single H atom on free-standing 1L h-BN with a four-atom vacancy of one B plus its three first neighbours, TS geometry for crossing the membrane by r2SCAN+rVV10 (remark: bonds of the sheet break open) -> out-of-plane distance from the sheet's midplane 0.03 Å, net atomic charge of H from Bader analysis -0.54 e, magnetic moment in the PAW sphere of H 0.01 Bohr magnetons, distance d(H–B) from the guest H to the sheet's closest B 1.37 Å, maximal single-atom displacement in the host sheet 0.38 Å, energy cost of deforming the sheet 1.23 eV
one Cd atom on suspended single-layer 1H-WSe₂ with a vacancy cluster of one W plus its six nearest-neighbour Se atoms, in its adsorbed configuration by r2SCAN+rVV10 (remark: this method missed its lab check) -> out-of-plane distance from the centre plane of the sheet 0.00 Å
one In atom on free-standing pristine monolayer MoS₂ in the 1H phase, under 6% biaxial tension, at the highest point of the minimum-energy path through the sheet by r2SCAN+rVV10 -> out-of-plane distance from the centre plane of the sheet 1.95 Å, net atomic charge of In from Bader analysis 0.86 e, Hirshfeld atomic spin moment, In 0.10 Bohr magnetons, M_tot 1 Bohr magnetons, nearest-neighbour In–S distance 2.42 Å, nearest-neighbour In–Mo distance 2.96 Å
single Sc atom on S-deficient freestanding monolayer 1T-HfS₂, with a closest pair of S atoms removed from the top and bottom surfaces, in its adsorbed configuration by r2SCAN+rVV10 (remark: this method missed its lab check) -> out-of-plane distance from the centre plane of the sheet 2.57 Å